Simulation summary

| crystal | space group | system | theory | remark | result |
|---|---|---|---|---|---|
| hafnium adatom on tungsten (100) | - | - | transition-state theory on r²SCAN+rVV10 | this method missed its lab check on barriers; the slab's magnetism may be an artefact | adatom hop rate per path along the second-easiest diffusion direction at 25 °C 4.4e-19 s⁻¹; adatom hop rate per path along the second-easiest diffusion direction at 100 °C 7e-13 s⁻¹; adatom hop rate per path along the second-easiest diffusion direction at 250 °C 8.3e-06 s⁻¹; adatom hop rate per path along the second-easiest diffusion direction at 400 °C 0.069 s⁻¹ |
| NbC (columbium carbide) | Fm-3m | B<sub>i</sub> migration | r²SCAN + harmonic transition-state theory | not checked against measurements; most of the impurity would be trapped at vacancies, so a measured diffusivity would be lower | common logarithm of the diffusion constant in m² s⁻¹ at 100 °C -23.6; common logarithm of the diffusion constant in m² s⁻¹ at 400 °C -16.1; common logarithm of the diffusion constant in m² s⁻¹ at 800 °C -12.7; diffusion activation energy Q (from the slope of the Arrhenius plot at 400 °C) 1.24 eV; log₁₀ of the diffusivity prefactor in m²/s at 400 °C -6.9 |
| otherwise H-saturated Si(110) surface | - | band of the bend of SiH bonded to three Si (4 modes per cell) at the reacting site after the step AsH3(g) → AsH2* + H* (at two bonded surface atoms (bare Ge and bare Ge)), 1.3 nm² supercell | DFT (PBEsol) | the product may have lower forms | mean harmonic wavenumber weighted by IR intensity 591 1/cm |
| the reaction 13 Al(CH3CH(CH2)CH3)3(g) + 3 [CuI]3(g) → Cu9Al4(s) + 9 Al(CH3CH(CH2)CH3)2I(g) + 21 CH3C(CH2)CH3(g) + 21/2 H2(g) | - | - | CCSD(T) with measured sublimation enthalpies and rev-vdW-DF2's formation energy of the solid | - | reaction enthalpy ΔH at T = 298 K 4.64 eV |
| monoclinic ZrO2 | P21/c | N on O's site, on the O site with 3 Zr neighbours at a mean 2.09 Å, net spin 0 μB at charge +3 and 1 μB at charge +2, in a metastable form at charge +2 | hybrid DFT (HSE06) | one charge is never the lowest (negative U); the spin is unsure; a lower electronic state was found; the carrier changes its orbital on the way; one vibration describes it poorly; from an extrapolated curve; such barriers missed their lab check, and real ones can be far lower | classical electron capture barrier at charge +3 from the configuration coordinate diagram 0.03 eV |
| hydroxylated α-Al2O3(0001), with 15.3 bridging OH per nm² | - | band of the antisymmetric C-H stretch of CH2 bonded to C and Ru (2 modes per cell) at the reacting site after the step Ru(dmbd)(CO)3 → Ru(dmbd)(CO)2* + CO (dmbd = 2,3-dimethylbutadiene), 1.4 nm² cell | rev-vdW-DF2 | not checked against measurements; the product may have lower forms | IR intensity per cell with the field normal to the surface 0.0 km/mol |
| second intermediate of Nb–O bond scission in NbO(OH)2–ONbO(OH)2 (Nb2O5 cluster model) by aqueous H2O2 with an unbroken O–O bond | - | 3 further explicit waters, etchant at 1 mol/L, a path on which the metal first binds the new group; at this point: with the bond whole and a new group other than water on the metal | B3LYP-D4/C-PCM | - | interatomic distance r(Nb-O) for the bond to the departing group 2.342 Å |
| rutile SnO2 | P42/mnm | Mg on Sn's site, net spin 1 μB at charge -1 and 0 μB at charge -2 | hybrid DFT (HSE06) | such energies were too low in their lab check | vertical optical emission energy, conduction band to defect, charge -1 before capture 0.37 eV; vertical excitation energy from the defect level to the CBM, initial charge state -2 2.44 eV; vertical emission energy for recombination of a valence band hole with the defect in charge state -2 0.42 eV; vertical absorption energy for exciting a valence band electron to the defect at charge -1 2.49 eV |
| F-43m ZnTe containing 2.8×10²⁰ cm⁻³ of Cl_Te defects (1.56% of Te sites) | - | periodic dopant array, charge state q = 0, cell fixed to the undoped r2SCAN+rVV10 lattice, no SOC | DFT (r2SCAN) | not checked against measurements | ε<sub>F</sub> − ε<sub>c</sub> for rigid undoped-host bands at matched electron concentration 0.485 eV; N(E<sub>F</sub>) of the undoped host with rigid bands filled to the same electron concentration 2.6e+21 per eV per cm³ |
| α-cristobalite SiO2(101) with 4.9 single silanols per nm² | - | band of the rock of CH3 bonded to O (2 modes per cell) at the reacting site after the step O-H* + SiMe3(OMe) → O-SiMe2(OMe)* + CH4, 1.6 nm² cell | DFT (PBEsol) | not checked against measurements; the product may have lower forms; rough, from few k-points | absolute IR intensity A per cell (E ∥ surface, both directions summed) 30 km/mol |
| Ti at the Σ9 (221)[1-10] symmetric tilt grain boundary in bcc Mo | - | substituting for Mo, 1.12 solute atoms per nm² | r²SCAN + Landauer transport | this method missed its lab check on pure metals' clean boundaries; may not be converged | ΔRA relative to the clean boundary -0.079 fΩ m²; specific resistance (resistance × area) 0.814 fΩ m²; average reflection probability R 49.3 %; Landauer conductance divided by cross-sectional area 0.6060 ×10¹⁵ S/m² |
| H interstitial in amorphous In-Sn-O (In:Sn = 9:1) | - | site-averaged value | hybrid DFT (HSE06) | a learned potential made the glass; not checked against measurements; some of its traps are shallow in r2SCAN, and may ionise in a larger cell | relative energy of OH beside two trapped electrons with respect to the hydride (q = -1) -0.24 eV |